Task: estimate the r2SCAN+SOC result for W substituting for Nb in Sc2NbSi2 [P4/mbm] (1 in 6).
Answer: ΔE_sub 0.59 eV

Q: What does LDA give for P substituting for S in WSeS [P-6m2] (1 in 8) (remark: doubtful: it includes the strain energy of another functional's geometry)?
A: The ΔE_sub is 1.71 eV.

Task: estimate the r2SCAN result for a manganese atom occupying a silver lattice site (MnAg) (next to 3 Ag and 5 Te) in Ag₂Te₂Se [P1̄, #2] (1 in 12) (remark: doubtful: it includes the strain energy of another functional's geometry).
Answer: ΔE_sub -1.17 eV

Task: estimate the r2SCAN result for a sulfur atom occupying a nitrogen lattice site (SN) (site 1 of 2) in Ta₃CN₂ [P6̄m2, #187] (1 in 16).
Answer: ΔE_sub 1.63 eV

Task: estimate the vdW-DF-C09 result for a tin atom occupying a gallium lattice site (SnGa) in Zr₅Co₂Ga [I4/mcm, #140] (1 in 4) (remark: doubtful: it includes the strain energy of another functional's geometry).
Answer: ΔE_sub -0.05 eV

Task: estimate the HSE06 result for a lead atom occupying a ruthenium lattice site (PbRu) (site 2 of 2) in 9R-BaRuO₃ [R3̄m, #166] (1 in 6) (remark: doubtful: it includes the strain energy of another functional's geometry).
Answer: ΔE_sub 2.58 eV

Task: estimate the BEEF-vdW result for an indium atom occupying a gallium lattice site (InGa) in Au₂GaSn₂ [Cmc2₁, #36] (1 in 6) (remark: doubtful: it includes the strain energy of another functional's geometry).
Answer: ΔE_sub 0.13 eV

Q: What does PBEsol give for a lanthanum atom occupying a titanium lattice site (LaTi) (site 3 of 3) in Ba₂Ti₆O₁₃ [C2/m, #12] (1 in 12)?
A: The ΔE_sub is 0.39 eV.